crystal & symmetry & theory & average interband ε₂ between 800 and 2500 nm \\
\hline
AlV$_2$W$_3$ & C2/m & r2SCAN meta-GGA & 52 \\